carbon tetrachloride [C2/c, #15] / r2SCAN+D3(BJ) / mean first-shell distance at the Cl site 1.772 angstrom
CaTiCl5 [C2/c] / r²SCAN / mean first-shell distance at the Cl site 2.420 angstrom
BiCrCl6 [C2, #5] / r2SCAN+rVV10 / mean first-shell distance at the Cl site 2.362 angstrom